r²SCAN gives Ga3InN3Sb (Pm) a mean bond length between the N site and its 4 nearest neighbours of 2.100 Å. r2SCAN+SOC gives SiZn3 (Cmmm) a heat of formation of 0.2 eV per atom. PET-OMAD-S (machine-learned potential) gives TaCu2 (Immm) a bulk modulus B0 of 166 GPa. HSE predicts that RbAu2PSe4 (I222) (at 1.5 GPa) has a lowest ω_opt(Γ) (< 0 if imaginary) of 15.22 cm-1. r²SCAN gives AuCu4Zr (F-43m) a unit-cell edge length a of 6.920 Å, a crystallographic density Dx of 10.87 g cm⁻³, an average nearest-neighbour interatomic distance of 2.582 Å, a d_min(Cu–first shell) of 2.439 Å and a distance from Cu to its farthest first-shell neighbor of 2.454 Å. PBEsol+DMFT gives Ta2MoN3 (R32) (-1% uniaxial strain along [0001]) a largest long-lived d-shell local moment in the paramagnetic state of 0.107 μ_B, a maximum short-time (τ = 0) d-shell moment of 1.652 μ_B and a quasiparticle mass enhancement 1/Z of 1.058. HSE predicts that BiCe2N (P4/nmm) has a heat of formation of -1.6 eV per atom. MACE-MPA-0 (machine-learned potential) gives CdSe3Sn2 (P-3m1) a polycrystalline shear modulus in the Voigt-Reuss-Hill approximation of 17.06 GPa, an E_VRH of 45.95 GPa, an elastic tensor component C11 of 70.28 GPa, an elastic tensor component C12 of 38.50 GPa, an elastic tensor component C13 of 40.69 GPa and an elastic tensor component C33 of 68.41 GPa. HSE gives gallium bismuthide (GaBi) (P4/nmm) (cell parameters taken from InBi) a N(E) within ~0.4 eV of EF of 0.269 states/eV per atom. r²SCAN gives Cu3Mg2Nb (P4/mmm) a heat of formation of 0.0 eV per atom. Tersoff (force field) predicts that β-beryllia (+2.4% biaxial strain parallel to (100)) has an energy difference ΔE with respect to the unstrained lattice of 13.05 meV/atom and a half-trace of the in-plane stress tensor (compression negative) of 10.52 GPa. HSE predicts that As3Ga5PSb (R3m) has a calculated band gap of 0.5 eV. MACE-MPA-0 (machine-learned potential) predicts that RuNi2Cu (P-6m2) (-0.75% uniaxial strain along [1-100]) has a V/N of 12 Å^3/atom. SevenNet-l3i5 (machine-learned potential) gives rubidium dibromoiodide (RbIBr2) (R-3m) a heat of formation of -1.1 eV per atom. HSE gives Zn2SeTe (I-42d) a calculated band gap of 2.2 eV. In experiments on ZnSe0.5Te0.5 (alloy, F-43m), the band gap is 2.3 eV. OFR2 gives SrPtSb2 (Cmmm) (remark: doubtful) an avg. Fermi velocity vF of 5.127 10⁵ m/s.